At the PBEsol level, MgScAu₂Si₂ (No. 187) (remark: without LO-TO splitting) shows a highest-frequency Γ mode without LO–TO splitting of 341 1/cm.